Computed values

Q: What does HSE06 on r²SCAN+rVV10 geometries give for Li/In co-substituted ZnO in the layered hexagonal phase, kept flat, with cation-site fractions of 4.17% and 4.17%, respectively (zero stress, one Zn44Li2In2O48 special quasirandom structure (SQS)) (remark: this method missed its lab check)?
A: The calculated band gap (counting any defect levels) is 2.49 eV.

Q: What does HSE06 on r²SCAN+rVV10 geometries give for a parallel two-layer stack with HfS2 (AbC) below and SnS2 (AbC) above (stacking sequence read from the bottom up, capital letters denote anions, lattice-matched by strain) (remark: not checked against measurements)?
A: The calculated band gap is 2.04 eV.

Task: estimate the DFT (LDA) result for B1-phase Ga0.75Sc0.25N with B occupying 12.5% of cation sites (zero stress, one Ga30Sc12B6N48 special quasirandom structure (SQS)) (remark: the same calculation in HSE06 missed its lab check).
Answer: calculated band gap (counting any defect levels) 1.87 eV

Q: What does HSE06 on r²SCAN+rVV10 geometries give for wurtzite GaN alloyed with Sc at 33.3% of the cation sites ((0001) film, εxx = εyy = +1%, single SQS cell (Ga32Sc16N48), lowest unconstrained switching pathway found, 48 f.u. switched)?
A: The calculated band gap (at the transition state) is 3.32 eV.